Computed values

Q: What does WC give for AuBC₄N₄ (P4̄3m)?
A: The calculated bandgap energy is 3.8 eV.